DFT-LDA predicts that $\mathrm{Hg_{Tl}}$ in Li$_2$TlI$_3$ (No. 115) (substitution level 1/4) (remark: doubtful) has a net spin magnetisation per cell of 0.324 μB and a largest on-site spin moment of 0.108 μB.
r²SCAN+rVV10 predicts that $\mathrm{In_{Fe}}$ in Rb$_2$FeSe$_2$O$_6$ (No. 166) (substitution level 1/4) has a net spin magnetisation per cell of 11 μB and a largest on-site spin moment of 3.379 μB.
DFT (PBEsol) gives $\mathrm{Cd_{Al}}$ in TaIrCoAl (No. 160) (substitution level 1/8) (remark: doubtful: the moment doesn't fit the electron count, so bands are partly filled on this k-mesh) a net spin magnetisation per cell of 0.587 μB and a largest on-site spin moment of 1.274 μB.
DFT-LDA gives $\mathrm{P_{O}}$ (site 1 of 2) in minium (Pb$_3$O$_4$) (substitution level 1/16) a net spin magnetisation per cell of 1 μB and a largest on-site spin moment of 0.525 μB.
HSE06 hybrid DFT gives $\mathrm{Pt_{Cu}}$ in delafossite LaCuO$_2$ (No. 166) (substitution level 1/8) a net spin magnetisation per cell of 1 μB and a largest on-site spin moment of 0.684 μB.
DFT (PBEsol) gives $\mathrm{Vac_{Al}}^{0}$ (site 1 of 3) in ordered Ga$_{1.5}$Al$_{1.5}$NP$_2$ (No. 6) (calculated in a cell of 24 atoms) (remark: doubtful: the moment doesn't fit the electron count, so bands are partly filled on this k-mesh) a net spin magnetisation per cell of 0.624 μB and a largest on-site spin moment of 0.095 μB.
r2SCAN meta-GGA gives $\mathrm{Sn_{Al}}$ in K$_2$H$_2$AlOF$_5$ (No. 63) (substitution level 1/4) a net spin magnetisation per cell of 1 μB.
DFT-LDA gives $\mathrm{Vac_{As}}^{0}$ (site 2 of 3) in GaAl$_6$As$_7$ (No. 146) (calculated in a cell of 56 atoms) a net spin magnetisation per cell of 0.900 μB and a largest on-site spin moment of 0.125 μB.
HSE06 hybrid DFT gives $\mathrm{As_{i}}^{0}$ in ordered AlP$_{0.5}$As$_{0.5}$ (No. 156) (calculated in a cell of 64 atoms) (remark: doubtful) a net spin magnetisation per cell of 0.500 μB and a largest on-site spin moment of 0.087 μB.
DFT-LDA predicts that $\mathrm{Vac_{Mo}}^{0}$ in RbInMo$_2$O$_8$ (No. 164) (calculated in a cell of 36 atoms) has a net spin magnetisation per cell of 6 μB and a largest on-site spin moment of 1.817 μB.
OFR2 gives ScIn$_5$CN$_5$ (No. 1) (widely separated impurity pair) (remark: doubtful: the moment doesn't fit the electron count, so bands are partly filled on this k-mesh) a net spin magnetisation per cell of 1.869 μB and a largest on-site spin moment of 0.446 μB.
r²SCAN+rVV10 predicts that $\mathrm{Hg_{Na}}$ in NaAg$_3$HfS$_4$ (No. 215) (substitution level 1/4) has a net spin magnetisation per cell of 1 μB and a largest on-site spin moment of 0.350 μB.